Compound	measured	Functional	Remark	Result
VRh on diamond(111)	-	r2SCAN meta-GGA	-	interfacial energy σ 3.28 J m-2
hexagonal V2AlC(10-10) on top of orthorhombic MgTe2O5(110)	-	r2SCAN+rVV10	-	shortest nearest-neighbour distance across the interface 1.78 Å; interface dipole -1.80 eV
cubic PbTe(111)/hexagonal ZnS(0001)A [4H polytype] heterojunction	-	r2SCAN+rVV10 with HSE06 band edges	-	barrier height for holes going from PbTe to ZnS 2.02 eV
orthorhombic BaMgF4(010)/tetragonal InGaAs2(112) [zincblende (110)] heterojunction	-	r2SCAN+rVV10 with HSE06 band edges	-	barrier height for holes going from BaMgF4 to InGaAs2 -6.02 eV; barrier height for electrons going from InGaAs2 to BaMgF4 2.88 eV
Al0.5625Ga0.4375As0.3125P0.6875/In0.3125Ga0.6875As0.25P0.75 on GaAs(001)	-	HSE06 + SOC	-	barrier height for electrons going from Al0.5625Ga0.4375As0.3125P0.6875 to In0.3125Ga0.6875As0.25P0.75 0.109 eV; barrier height for holes going from Al0.5625Ga0.4375As0.3125P0.6875 to In0.3125Ga0.6875As0.25P0.75 -0.208 eV; calculated band gap E_g of Al0.5625Ga0.4375As0.3125P0.6875 1.830 eV; calculated band gap E_g of In0.3125Ga0.6875As0.25P0.75 1.732 eV
cubic AlAs(110)/cubic GaAs(110) heterojunction	the interface of GaAs with AlAs: conduction band offset 0.29 eV (AlAs's edge is the higher, 300 K)	HSE06 hybrid DFT	this method missed its lab check	barrier height for electrons going from GaAs to AlAs 0.09 eV
a-Ca0.5Si0.5O0.91N0.39 deposited on GaN	-	r2SCAN with hybrid band edges	a learned potential made the glass	valence-edge offset (barrier for holes from GaN into Ca0.5Si0.5O0.91N0.39) 0.097 eV
Cr3Zr/a-ZrO2	-	r2SCAN meta-GGA	a learned potential made the glass; this method failed a lab check: effective work function on HfO₂	Φ_m,eff 3.748 eV